DFT results

Formula	Symmetry	System	Functional	Remark	ΔE_sub [eV]
dimagnesium silicate	#164	Pd_Si defect, 1 in 6	BLYP	doubtful: it includes the strain energy of another functional's geometry	8.83